Computed values

compound	system	method	remark	result
(001)-oriented polar orthorhombic Hf0.5Zr0.5O2 (space group Pca2_1) between short-circuited titanium-terminated TiN(111) electrodes	ordered alloy slab spanning 8 cation planes, NaCl-structure TiN constrained to the film's in-plane lattice, one domain, abrupt interfaces, 1/2 extra oxygen per outermost cation at the top interface, P referenced to cubic fluorite and pointing at that interface	r²SCAN+rVV10	not checked against measurements	internal electric field along the film normal (positive along the polarization) -2.2 MV/cm
a shorted capacitor of wurtzite Al0.67Sc0.33N (0001) between Mo(110) electrodes	8 cation planes thick, ordered alloy with zigzag chains of the rarer cation, bcc Mo strained to fit the film, abrupt single-domain model, with Al in place of all the outermost cations at its top interface, polarized away from the top interface	RPBE on r²SCAN+rVV10 geometries	not checked against measurements	internal electric field along the film normal (positive along the polarization) 2.6 MV/cm
short-circuited Pd(110)/wurtzite Al0.67Sc0.33N(0001)/Pd(110) capacitor	8 cation layers, ordered zigzag chains of the minority cation, mismatch taken up by straining the fcc Pd, abrupt interfaces, no domain walls	TASK on r²SCAN+rVV10 geometries	not checked against measurements; the electrode is strained by up to 5.6%; an electrode reconstructed	internal electric field along the film normal (positive along the polarization) -5.1 MV/cm
short-circuited Pt(111)/wurtzite AlN(0001)/Pt(111) capacitor	8 cation planes thick, fcc Pt strained to fit the film, abrupt single-domain model, with 1 N removed and 1 O added for each outermost cation at its top interface, polarized toward the top interface	PBEsol on r²SCAN+rVV10 geometries	not checked against measurements; an electrode reconstructed	internal electric field along the film normal (positive along the polarization) -13.6 MV/cm
shorted parallel-plate capacitor made of (0001)-oriented WZ Zn0.67Mg0.33O and (111)-oriented, zirconium-terminated ZrN electrodes	thickness: 8 cation planes, alloy ordering: zigzag chains of the minority cation, electrodes: B1 ZrN strained to the film, domain state: single	LDA on r²SCAN+rVV10 geometries	not checked against measurements; an interface reacted; carriers spilled into the film in r2SCAN+rVV10, so barriers and fields reflect a pinned band edge, not the interface	internal electric field along the film normal (positive along the polarization) -3.3 MV/cm
a shorted capacitor of tetragonal (P4mm) PbTiO3 (001) between Rh(001) electrodes	16 cation planes thick, ending in TiO2 below and PbO above, fcc Rh strained to fit the film, abrupt single-domain model, polarized toward the top interface	RPBE on r²SCAN+rVV10 geometries	not checked against measurements	internal electric field along the film normal (positive along the polarization) 0.0 MV/cm
shorted FeCAP made of (111)-oriented Pca21 ZrO2 and Ru(0001) electrodes	6 cation planes thick, hcp Ru strained to fit the film, abrupt single-domain model, polarization counted from cubic fluorite, with 1 O added for each outermost cation at its top interface, polarized away from the top interface	r²SCAN+rVV10	not checked against measurements	internal electric field along the film normal (positive along the polarization) -3.8 MV/cm
shorted FeCAP made of (001)-oriented Pca21 ZrO2 and Au(111) electrodes	single-domain slab with 8 cation planes, fcc gold strained to fit it, atomically abrupt interfaces, polarization measured from the cubic fluorite structure	r²SCAN+rVV10	not checked against measurements; an electrode reconstructed	internal electric field along the film normal (positive along the polarization) 1.1 MV/cm
polar tetragonal (P4mm) BaTiO3(001) slab between the (001) faces of two short-circuited platinum electrodes	25 cation monolayers, BaO terminal planes, fcc Pt metal strained in-plane to the ferroelectric, atomically sharp single-domain model	LDA on r²SCAN+rVV10 geometries	not checked against measurements	internal electric field along the film normal (positive along the polarization) 0.8 MV/cm
IrO2(100)(O-terminated)/ZrO2(001)/IrO2(100)(O-terminated) supercell in short circuit, with ZrO2 in the monoclinic P21/c phase	8 cation planes thick, clamped to the polar phase's lattice, twofold axis a along the polar phase's long axis, rutile IrO2 strained to fit the film, single domain	PBEsol on r²SCAN+rVV10 geometries	not checked against measurements; an electrode reconstructed	out-of-plane electric field strength in the film 0.0 MV/cm
a shorted capacitor of polar (Pca21) Hf0.5Zr0.5O2 (111) between Ru(0001) electrodes	6 cation planes thick, ordered alloy, hcp Ru strained to fit the film, abrupt single-domain model, polarization counted from cubic fluorite, with Al in place of the metal of the electrode's first plane at its top interface, polarized toward the top interface	RPBE on r²SCAN+rVV10 geometries	not checked against measurements	internal electric field along the film normal (positive along the polarization) -2.1 MV/cm
shorted FeCAP made of (001)-oriented Pca21 Hf0.5Zr0.5O2 and Mo(110) electrodes	8 cation planes thick, ordered alloy, bcc Mo strained to fit the film, abrupt single-domain model, polarization counted from cubic fluorite, with Zn in place of all the outermost cations and 1 O removed for each outermost cation at its top interface, polarized away from the top interface	LDA on r²SCAN+rVV10 geometries	not checked against measurements	internal electric field along the film normal (positive along the polarization) -5.6 MV/cm
shorted parallel-plate capacitor made of (0001)-oriented WZ ZnO and (111)-oriented, tantalum-terminated TaC electrodes	thickness 8 cation planes, NaCl-type TaC strained to the film, monodomain	PBEsol on r²SCAN+rVV10 geometries	not checked against measurements; an interface reacted; sensitive to the k-mesh; carriers spilled into the film in r2SCAN+rVV10, so barriers and fields reflect a pinned band edge, not the interface	internal electric field along the film normal (positive along the polarization) 4.1 MV/cm
(001)-oriented polar orthorhombic ZrO2 (space group Pca2_1) between short-circuited titanium-terminated TiN(111) electrodes	8 cation planes thick, rock-salt TiN strained to fit the film, abrupt single-domain model, polarization counted from cubic fluorite, with 1/2 O removed for each outermost cation at its top interface, polarized away from the top interface	r²SCAN+rVV10	not checked against measurements	internal electric field along the film normal (positive along the polarization) -1.3 MV/cm
MFM capacitor of tetragonal (P4mm) PbTiO3 (001) with its Co-terminated CoAl(001) top and bottom electrodes shorted	16 cation planes thick, ending in TiO2 below and PbO above, CsCl-type CoAl strained to fit the film, abrupt single-domain model, polarized away from the top interface	RPBE on r²SCAN+rVV10 geometries	not checked against measurements; sensitive to spin; carriers spilled into the film in r2SCAN+rVV10, so barriers and fields reflect a pinned band edge, not the interface	internal electric field along the film normal (positive along the polarization) -3.0 MV/cm
shorted FeCAP made of (001)-oriented Pca21 Hf0.5Zr0.5O2 and Pt(110) electrodes	single-domain ordered-alloy film of 8 cation layers, abrupt interfaces, fcc-Pt coherently strained to the film, cubic fluorite as the polarization reference	RPBE on r²SCAN+rVV10 geometries	not checked against measurements; the electrode is strained by up to 5.7%; an electrode reconstructed	internal electric field along the film normal (positive along the polarization) 4.6 MV/cm
shorted FeCAP made of (001)-oriented Pca21 ZrO2 and Mo(110) electrodes	8 cation planes thick, bcc Mo strained to fit the film, abrupt single-domain model, polarization counted from cubic fluorite, with 1 O added for each outermost cation at its top interface, polarized toward the top interface	PBEsol on r²SCAN+rVV10 geometries	not checked against measurements	internal electric field along the film normal (positive along the polarization) 0.2 MV/cm
a shorted capacitor of wurtzite Al0.67Sc0.33N (0001) on Pt(111) and under Hf-ended HfN(111)	8 cation planes thick, ordered alloy with zigzag chains of the rarer cation, fcc Pt and rock-salt HfN strained to fit the film, abrupt single-domain model, polarized toward the top interface	TASK on r²SCAN+rVV10 geometries	not checked against measurements	internal electric field along the film normal (positive along the polarization) -8.7 MV/cm
shorted FeCAP made of (001)-oriented Pca21 Hf0.5Zr0.5O2 and W(110) electrodes	film of 8 cation layers, cation-ordered alloy, lattice-matched bcc W, sharp interfaces and one domain, cubic fluorite as the P = 0 reference, first metal plane of the top electrode made of Ti, P down, away from the top interface	LDA on r²SCAN+rVV10 geometries	not checked against measurements	internal electric field along the film normal (positive along the polarization) 4.6 MV/cm
a shorted capacitor of polar (Pca21) ZrO2 (001) between W(110) electrodes	8 cation planes thick, bcc W strained to fit the film, abrupt single-domain model, polarization counted from cubic fluorite, with 1/2 O added for each outermost cation at its top interface, polarized away from the top interface	RPBE on r²SCAN+rVV10 geometries	not checked against measurements	internal electric field along the film normal (positive along the polarization) 2.2 MV/cm
polar tetragonal (P4mm) PbZr0.5Ti0.5O3(001) slab between the (001) faces of two short-circuited palladium electrodes	16 cation planes thick, ending in (Zr,Ti)O2 below and PbO above, ordered alloy, fcc Pd strained to fit the film, single domain, polarized away from the top interface	RPBE on r²SCAN+rVV10 geometries	not checked against measurements; an interface reacted	internal electric field along the film normal (positive along the polarization) -3.8 MV/cm